DFT results

Crystal  Symmetry  Case  Method  Remark  Result
gaseous OsH  -  name: osmium monohydride  ωB97M-V//ωB97X-D3(BJ)  a ground state's spin is unsure  anion energy change on optimisation from the neutral molecule's geometry 0.00 eV
4H-SiC  P63mc  Sn on C's site, 4H polytype, hexagonal (h) C site, neutral, 1e20 defects/cm³  HSE06 (partly with r2SCAN force constants) + T-matrix and Boltzmann transport  the same calculation in r2SCAN missed its lab check; from a small supercell, whose images affect the defect strongly  κL (⊥ c, 300 K) 155 W/m-K; κph(300 K) along c 139 W/m-K
a-Al2O3/a-In3GaZn2O8 interface with a nearby oxygen vacancy  -  2.1 Å into the amorphous Al2O3 from interface 2, total charge +2, reaction: H in the O vacancy + H on a nearby anion → the vacancy + H2  HSE06 + transition-state theory with a kT/h prefactor  one path at one site in one model; the reactants have a lower arrangement; not checked against measurements  log10(kf/s⁻¹) with zero-point energy correction at 125 °C 3.7; log10(kf/s⁻¹) with zero-point energy correction at 400 °C 7.7
bare alpha-Al2O3 (0001)  -  surface Al atom (bonded to 3 O, and to N of the adsorbate; 0.2 Å above the adsorbate-free surface's top heavy atom) beside intact adsorbed N2, coverage 0.73 per nm²  HSE06 ΔSCF on r2SCAN+rVV10 geometries  -  Al 2p3/2 binding energy shift relative to the substrate peak 0.37 eV